DFT results

Q: What does DD-PBE0 on HSE06 geometries give for a Zr–vacancy defect pair (Zr_Al–V_Al) in AlN (charge 0, spin 1, about Cs symmetry, nucleus: N with 2 Al at 1.81 Å and 1 Zr at 1.95 Å, 3.31 Å from the atom with the most spin)?
A: The ¹⁴N isotropic hyperfine coupling constant is 2.44 MHz, the dipolar hyperfine coupling T of ¹⁴N (A∥ = A_iso + 2T) is 0.96 MHz, the ¹⁴N nuclear quadrupole coupling constant is -1.30 MHz and the net spin within the atom's Voronoi cell is 0.041 electrons.